formula & symmetry & theory & volume [A^3/atom] \\
\hline
MgIr6Ga6 & P6/mmm, No. 191 & PBEsol & 15.6 \\
In2Ga2P3As & R3m, No. 160 & GFN1-xTB (tight binding) & 24.4 \\